When AgHg2GaTe4 [I-42m] (-2.4% biaxial strain in the (001) plane) is calculated with HSE06, the calculated band gap is 0.5 eV.

When alpha-VIr (+2.4% uniaxial strain along [010]) is calculated with HSE06, the calculated band gap is 0.0 eV.

We ran WC on Nb5Pb [#10] and found that its calculated band gap is 0.0 eV.

We ran LC-ωPBE on ordered Al0.5Ga0.5N [#31] and found that its calculated band gap is 9.8 eV.

We ran HLE16 on BaCd2O3 [P-3m1] (on the lattice of SrCd2O3) and found that its calculated band gap is 2.2 eV.

We ran r2SCAN on LiAlC [#216] and found that its calculated band gap is 1.2 eV.

When RbPtF6 [#148] (on the lattice of KPtF6) is calculated with HSE06, the calculated band gap is 0.0 eV.

We ran HSE06 on Cs2NaTlF6 [#225] and found that its calculated band gap is 5.7 eV.

When CaC4S4 [#141] is calculated with LDA, the calculated band gap is 1.6 eV.

When Mn2N [Pnnm] is calculated with PBEsol+DMFT, the calculated band gap is 0.0 eV.

Experimentally, MgTe (P63mc) has a band gap of 3.49 eV (β, wurtzite, direct). We ran HSE06 on wurtzite MgTe [P63mc] and found that its calculated band gap is 3.3 eV.

We ran HSE06 on NbNi2 [#71] (+3.6% biaxial strain in the (001) plane) and found that its calculated band gap is 0.0 eV.

We ran HISS on Be4CdTe5 [#119] (-0.8% uniaxial strain along [001]) and found that its calculated band gap is 2.7 eV.

We ran HSE06 on Ca2TeF2 [#139] and found that its calculated band gap is 2.3 eV.

We ran PBEsol+DMFT on MnCu4In [#216] (+3% uniaxial strain along [110]) and found that its calculated band gap is 0.0 eV.

Experiment gives unstrained BaTiO3 (perovskite, P4mm) a band gap of 3.3 eV (approximate). We ran HSE06 on rhombohedral BaTiO3 (+1.5% uniaxial strain along [11-20]) and found that its calculated band gap is 3.7 eV.